Simulation summary

| Formula | Case | Method | Remark | Shortest Bi(adsorbate)-Cu(surface) bond length [Å] |
|---|---|---|---|---|
| Bi(NMe2)3 adsorbed on bare Cu(111) | coverage 0.67 per nm², intact | rev-vdW-DF2 | partly dissociated, with a bond stretched by over 18%; at best metastable, as a reacted form is lower in r2SCAN+rVV10 | 2.74 |